First-principles data

Calculations on WC (space group P-6m2) (WC-type structure, in uniaxial strain normal to (10-10), lateral lattice held) with DFT-r2SCAN yield a distance between the W-C neighbours that the load stretches most (at 0% tensile strain) of 2.199 Å, a distance between the W-C neighbours that the load stretches most (at 1.2% tensile strain) of 2.212 Å, a distance between the W-C neighbours that the load stretches most (at 3% tensile strain) of 2.233 Å, a distance between the W-C neighbours that the load stretches most (at 6% tensile strain) of 2.270 Å, a distance between the W-C neighbours that the load stretches most (at 9% tensile strain) of 2.312 Å and a distance between the W-C neighbours that the load stretches most (at 12% tensile strain) of 2.360 Å.